Ag₂PdCr₂O₆ (C2/m)
functional: DFT-HSE06
calculated direct band gap: 2.77 eV

Sc₄In₃Al (P4/mmm)
functional: DFT-r2SCAN
average partial charge on scandium by Bader partitioning: 1.26 e
average partial charge on indium by Bader partitioning: -1.22 e
average partial charge on aluminum by Bader partitioning: -1.37 e